Compound; Symmetry; Case; Functional; Defect formation energy (DFE) with EF at the center of the band gap, under defect-favoring growth conditions [eV]
ordered Cd0.25Zn0.75Se; P-43m; Tl-on-Cd substitution; the study of a defect (r2SCAN, against HSE06's band edges, with one trapped carrier's self-interaction removed); 0.35